Task: estimate the r2SCAN result for rhabdophane-type lanthanum phosphate.
Answer: electron density of states mass 26 m_e, effective density of conduction states at 300 K 3.3e+21 per cm³, distance to the next conduction band 0.00 eV, hole mass 5.3 m_e, hole density of states mass 4.9 m_e and effective density of valence states at 300 K 2.7e+20 per cm³

Q: What does r2SCAN give for orthorhombic Al3Pt4Sr2 (space group Cmce)?
A: The calculated band gap with spin-orbit coupling is 0.00 eV.

Q: What does r2SCAN+rVV10 give for triclinic Zr3PoCl7 (space group P1)?
A: The energy above hull is 14 meV/atom, the cohesive energy is 4.59 eV/atom, the density is 3.88 g/cm³ and the formation energy with spin-orbit coupling is -1.890 eV/atom.

Task: estimate the r2SCAN result for MgIr2Al3 (space group Cmmm).
Answer: field gradient Vzz (Mg) 4.23 ×10²¹ V/m², field gradient's asymmetry (Mg) 0.50, quadrupole coupling size (Mg) 20.3 MHz and highest NQR line (Mg) 5.85 MHz